Calculated properties

Formula & Space group & System & Theory & E_strain [meV/atom] & ⟨σ_∥⟩ (tension positive) [GPa] \\
\hline
trigonal LaPtI & #164 & (0001) in-plane biaxial strain of +1.5% & r2SCAN+D3(BJ) & 3.103 & 1.034 \\